Formula & Space group & Case & Method & Remark & Result \\
\hline
wurtzite gallium mononitride & P6$_3$mc & (B$_{Ga}$–N$_{i}$) defect complex, charge -1, Cs symmetry, local vibrational mode: the 3rd highest of 10, shared by the defect's N and B & HSE06 at r²SCAN's lattice & - & mode frequency (harmonic) 841 cm⁻¹ \\
gaseous MoF5(NCO) & - & name: pentafluoro(isocyanato)molybdenum & binary-encounter-Bethe (BEB) theory on G0W0 levels//ωB97X-D3(BJ) & not checked against measurements & Maxwellian-averaged ionization rate coefficient at an electron temperature of 2 eV 5.4e-17 m³/s; Maxwellian-averaged ionization rate coefficient at an electron temperature of 3 eV 7.9e-16 m³/s; Maxwellian-averaged ionization rate coefficient at an electron temperature of 5 eV 8.3e-15 m³/s; Maxwellian-averaged ionization rate coefficient at an electron temperature of 10 eV 6.3e-14 m³/s \\
diamond cubic elemental silicon & - & (Au$_{Si}$–In$_{Si}$) defect complex, charge +1, spin 1/2, about Cs symmetry, nucleus: Si with 4 Si at 2.33 to 2.36 Å, 6.19 Å from the atom with the most spin, mean of 2 alike & hybrid DFT (HSE06) & the isotropic part lacks core polarization & isotropic HFCC of ²⁹Si -6.02 MHz; anisotropic HF interaction constant b for ²⁹Si (defined by A∥ = a + 2b) -3.90 MHz \\
3C-gallium monophosphide & - & (N$_{P}$–Va$_{Ga}$) defect complex, charge -1, spin 1, about C3v symmetry, nucleus: Ga with 4 P at 2.36 to 2.37 Å, 4.6 Å from the atom with the most spin, mean of 6 alike & DD-PBE0 on HSE06 geometries & the isotropic part lacks core polarization & gallium-69 contact hyperfine constant -4.23 MHz; b(⁶⁹Ga) (axial hf term, A∥ = a + 2b) -0.12 MHz \\
the aqueous oxidation of the Ge-Si bond of GeH2(OH)-SiH3 (a cluster model of SiGe) by H2O2 with HF & - & 3 further explicit waters, etchant at 1 mol/L, its parts already together, multistep oxidation & ωB97M-V/C-PCM//B3LYP-D4 & this method missed its lab check; no saddle was found, so a constrained structure stands in for it & activation free energy from the separated reactants to the first transition state (Si–F bond formation) at 25 °C 85.8 kJ mol⁻¹ \\
hydroxylated α-cristobalite SiO$_2$(101) (single silanols, 4.9 OH/nm²) & - & band of the symmetric O-H stretch of hydrogen-bonded OH2 bonded to La (one mode per cell) at the reacting site before the step La-O-H* + HfCl4 → La-O-HfCl3* + HCl (earlier: LaCp3 binds at O-H and loses Cp as CpH, then H2O replaces the grafted group's Cp with OH, releasing CpH (twice)), 1.6 nm² per periodic cell & DFT (PBEsol) & such values missed their lab check in r2SCAN+rVV10; other bonds also changed, which the equation doesn't show & harmonic normal-mode frequency 3419 cm⁻¹ \\
beta-Ga2O3 & C2/m & K on Ga's site, on the Ga site with 6 O neighbours at a mean 2.00 Å, net spin 1 μB at charge -1 and 0 μB at charge -2 & HISS & one charge is never the lowest (negative U); the host also self-traps holes; such values missed their lab check & vertical emission energy for radiative hole capture at charge state -2 0.91 eV; E$_{opt}$ (vertical), hole photoionization to the valence band from charge -1 3.63 eV \\
TS1 of aqueous Si-Si oxidation by HO$_2$⁻ in the Si cluster model SiH(SiH$_3$)$_2$-SiH$_3$ & - & 1 further explicit water, etchant at 1 mol/L, multistep oxidation; at this point: Si-O forms & B3LYP-D4/C-PCM & - & Si(central)–Si(leaving) bond length 2.330 Å; magnitude of the imaginary vibrational frequency 58 cm⁻¹ \\
fivefold site of ScF$_3$(100) & - & reaction Sc(CH3COO)* + 2 F* → Sc vacancy + ScF2(CH3COO)(g) at a top Sc atom (originally bonded to 5 F), 1.62 nm² slab cell & ωB97M-V//r²SCAN+rVV10 & not checked against measurements; includes a rearrangement of the surface; the vacancy's form may be peculiar to r2SCAN+rVV10 & energy required for desorption of the etch product 5.89 eV \\
individual Ga atom on a free-standing 1H-WS$_2$ monolayer in which O occupies one S site of the upper S plane & - & - & HSE06+rVV10 on r²SCAN+rVV10 geometries & not checked against measurements & penetration barrier from above, relative to the landing site 5.74 eV; penetration barrier from below, relative to the landing site 5.35 eV \\
vacuum-separated HfO$_2$ (-111) slab containing 6 cation layers and constructed from the monoclinic structure (space group P21/c) & - & both faces carrying 2 H$_2$O each, La-doped (2 La for Hf, 1 V_O) per 44 Å² cell, dopants just beneath the outermost cation layer & r²SCAN+rVV10 & not checked against measurements & dopant solution energy (source: hexagonal La$_2$O$_3$, sink: monoclinic HfO$_2$) 0.919 eV per La \\
amorphous phase of Al$_2$SiO$_5$ & - & reaction Al-O + H2 → Al-H + H-O of one molecule with one Al-O bond, at one 1.7 Å bond selected for low transition-state and product energies, attacked Al coordinated by 4 O, leaving O by 2 Al, Al–O–Al angle 126° & PBE0-D3(BJ) on r²SCAN+rVV10 geometries & a learned potential made the glass; the attacked bond doesn't fully break & calculated band gap E$_g$ at Γ for the transition structure 6.04 eV; calculated E$_g$(Γ) of the product cell 6.51 eV \\
amorphous In-Ga-O with In:Ga = 2:1 & - & Ga atom (bonded to 5 O at 1.84 to 2.05 Å), defect-free, melt-quenched sample 4 & HSE06 on r²SCAN geometries & such values missed their lab check; a learned potential made the glass & ⁷¹Ga quadrupolar coupling constant C_Q 15.5 MHz \\
zinc-blende indium monophosphide & F-43m & (Se$_{P}$–Va$_{P}$) defect complex, charge +1, spin 1/2, about C1 symmetry, nucleus: P with 4 In at 2.55 to 2.56 Å, 2.55 Å from the atom with the most spin & hybrid DFT (HSE06) & this charge is never the stable one; the isotropic part lacks core polarization & ³¹P A-tensor principal component of least magnitude 106 MHz; median-magnitude eigenvalue of A(³¹P) 108 MHz; ³¹P A-tensor principal component of greatest magnitude 172 MHz \\
a single Co adatom on Ir(110) & - & - & r²SCAN+rVV10 & this method missed its lab check on metal adatoms; the program warned about an electronic state; the slab's magnetism may be an artefact & E$_{ads}$ (vs. isolated atom, negative = bound) -5.010 eV \\
CaF2 & Fm-3m & interstitial Pt, in the lowest form on its migration path & DFT (r2SCAN) & a rival form or path lies close; not checked against measurements & minimum principal component of the elastic dipole tensor for q = 0 (positive = expansive) 10.6 eV; middle principal value of the elastic dipole tensor P$_{ij}$ at q = 0 (positive = expands the crystal) 16.5 eV; P$_1$ in the 0 charge state (elastic dipole principal values ordered P$_1$ ≥ P$_2$ ≥ P$_3$, positive for dilatation of the crystal) 25.1 eV \\